Calculated properties

When O-vacancy defect near the interface of an amorphous La₂O₃ film on amorphous HfO₂ (at a depth of 4.1 Å in amorphous HfO₂ from interface 2, 3-fold coordinated by Hf) is calculated with HSE06 hybrid DFT (remark: one site in one model; the glass itself may hold the carrier; this method missed its lab check), the 0/-2 CTL referenced to the VBM of amorphous La₂O₃ is 4.21 eV, the trap depth below the conduction band of amorphous La₂O₃, 0/-2 transition is 0.51 eV, the 0/-2 CTL referenced to the VBM of amorphous HfO₂ is 4.96 eV and the trap depth below the conduction band of amorphous HfO₂, 0/-2 transition is 0.60 eV. We ran TASK on O-vacancy defect near the interface of an amorphous La₂O₃ film on amorphous SiO₂ (6.1 Å into the a-La₂O₃ from interface 1) (remark: one site in one model; a nearby site is lower; a lower state of another sort isn't counted; includes a wider rearrangement of the stack; a lower structure may be missing; the same calculation in HSE06 missed its lab check) and found that its +2/+1 CTL referenced to the VBM of amorphous La₂O₃ is 2.93 eV.